Computed values

Within ωB97M-V/SMD//B3LYP-D4, the cleavage of the Al–O bond by H₂O₂ (O–O bond retained) in water for the AlF₂(H₂O)-OAl(OH)₂(H₂O) cluster model of Al₂O₃ (3 additional explicit waters, etchant concentration 1 mol/L, via initial coordination of the entering group to the metal) (remark: this method missed its lab check; the metal has fewer neighbors than in many solids, so may react far more easily than its film; the metal may hold too few waters; ωB97M-V's barriers on metals are below measured ones; forms with a further bridge, which can be much lower, were left out) is found to have a Gibbs energy barrier at 25 °C (largest rise from the reactants or any minimum reached first) of 59.2 kJ/mol and a log10 of the Eyring rate per bond in s⁻¹ (25 °C, 1 mol/L of etchant) of 2.4.
Within PBE0-D3(BJ)/SMD//B3LYP-D4, the wet-etch step in which aqueous OH⁻ breaks the Si-O bond of the SiO₂ cluster model Si(OSiH₃)F₂-OSiH₃ (1 extra explicit H2O, 1 M etchant, associative mechanism) (remark: this method missed its lab check; with so few waters the barrier may be far off) is found to have a Gibbs energy barrier at 25 °C (largest rise from the reactants or any minimum reached first) of 59.1 kJ/mol and a log10 of the Eyring rate per bond in s⁻¹ (25 °C, 1 mol/L of etchant) of 2.4.
aqueous-phase oxidation by H₂O₂ of the Si-H bond in silicon modeled as a SiH(SiH₃)₂-H cluster (4 additional H2O treated explicitly, etchant at 1 mol dm⁻³, oxidation in one elementary step as an alternative to the lowest route found) was studied in r²SCAN-D4/SMD//B3LYP-D4 (remark: this method missed its lab check), where its Gibbs energy barrier at 25 °C (largest rise from the reactants or any minimum reached first) equals 101.4 kJ/mol.
Hf–O bond cleavage by H₃PO₄ in the hafnium silicate cluster model Hf(OSiH₃)₂(OH)-OSiH₃ in aqueous solution (+3 explicit H₂O, c(etchant) = 1 mol/L, metal first coordinates the entering group, alternative to the most favorable path found) was studied in ωB97M-V/C-PCM//B3LYP-D4 (remark: this method missed its lab check; rough, as a constrained structure stands in for a saddle; the metal has fewer neighbors than in many solids, so may react far more easily than its film; the metal may hold too few waters; ωB97M-V's barriers on metals are below measured ones; forms with a further bridge, which can be much lower, were left out), where its Gibbs energy barrier at 25 °C (largest rise from the reactants or any minimum reached first) equals 64.6 kJ/mol.
Within ωB97M-V/C-PCM//B3LYP-D4, the aqueous oxidation of the Si-H bond of Si(SiH3)(NH2)(OH)-H (a cluster model of silicon with nitrogen) by HO2⁻ (stepwise oxidation mechanism, 3 additional explicit waters, etchant concentration 1 mol/L) (remark: this method missed its lab check; probably overstates the barrier, as another protonated group would leave first; B3LYP-D4 and ωB97M-V disagree, so the saddle may be misplaced; probably too high, as this functional overestimates saddles with a long O-O bond) is found to have a Gibbs energy barrier at 25 °C (largest rise from the reactants or any minimum reached first, even off the path) of 59.3 kJ/mol and a log10 of the Eyring rate per bond in s⁻¹ (25 °C, 1 mol/L of etchant) of 2.4.
Within LC-ωPBE-D3(BJ)/SMD//B3LYP-D4, F⁻-induced Si–O bond scission in the SiO₂ model cluster Si(OH)₂F-OSi(OH)₃ in water (microsolvated by 2 extra waters, 1 mol/L etchant, associative route) (remark: this method missed its lab check) is found to have a Gibbs energy barrier at 25 °C (largest rise from the reactants or any minimum reached first) of 65.2 kJ/mol and a log10 of the Eyring rate per bond in s⁻¹ (25 °C, 1 mol/L of etchant) of 1.4.
Within ωB97M-V/SMD//B3LYP-D4, the cleavage by OH⁻ with N(CH₃)₄⁺ of the Si–N bond of Si(OSiH₃)₂(NH₂)–NHSiH₃, a silicon oxynitride cluster, in aqueous medium (3 additional explicit water molecules, 1 M preassociated etchant, alternative associative pathway, not the lowest path found) (remark: this method missed its lab check; ωB97M-V's Si-N barriers are far below those from measured etch rates) is found to have a Gibbs energy barrier at 25 °C (largest rise from the reactants or any minimum reached first) of 70.3 kJ/mol.
Within PBE0-D3(BJ)/SMD//B3LYP-D4, the aqueous oxidation of the Si-H bond of Si(OH)-H on an edge of a ten-atom cage cut from silicon and capped with H, as on a (100) face (a cluster model of silicon) by H2O2 with F⁻ (3 further explicit waters, etchant at 1 mol/L, its parts already together, an alternative to the lowest path found, multistep oxidation) (remark: this method missed its lab check) is found to have a Gibbs energy barrier at 25 °C (largest rise from the reactants or any minimum reached first) of 86.0 kJ/mol.